Computed values

Al4Pt2GaGe (P-6m2)
functional: PBEsol
remark: without LO-TO splitting
highest zone-center phonon: 436 cm-1

BaPtPb3 (I4mm)
functional: MACE-MPA-0 (machine-learned potential)
remark: without LO-TO splitting
highest zone-center phonon: 126 cm-1

LaAlF6 (Fm-3m)
functional: PBEsol
remark: without LO-TO splitting
highest zone-center phonon: 625 cm-1

Ta2MoIr (Fm-3m), lattice parameters set to Ta2NbIr values
functional: PET-MAD-S 1.6 (machine-learned potential)
remark: without LO-TO splitting
highest zone-center phonon: 199 cm-1

CdY2Ag (P4/mmm)
functional: PBEsol
remark: without LO-TO splitting
highest zone-center phonon: 144 cm-1

cubic ZrO2 (Fm-3m)
functional: PBEsol
remark: without LO-TO splitting
highest zone-center phonon: 566 cm-1
experiment: ZrO2 (monoclinic, P21/c): highest zone-centre phonon 757 cm⁻¹ (highest Raman-active mode, Raman spectroscopy)

Ga3AlPAs3 (Pmm2), +1.5% equibiaxial strain in (001), other strain components zero
functional: r2SCAN+D4
remark: without LO-TO splitting
highest zone-center phonon: 407 cm-1

Au3VTe4 (P-43m), lattice parameters set to Ag3VTe4 values
functional: LDA
remark: without LO-TO splitting
highest zone-center phonon: 244 cm-1